First-principles data

1. Ga₄AlP₂As₃ in No. 44, -1.2% biaxial strain in the (010) plane: r²SCAN mean atomic volume 21.4 Å³/atom
2. francium bismuth antimonide Fr₉Bi₂Sb in No. 71, -0.75% biaxial strain in the (010) plane: PET-MAD-S 1.6 (machine-learned potential) (remark: doubtful: it relaxed to a cell whose proportions differ from the given one's by over 8%) mean atomic volume 58.9 Å³/atom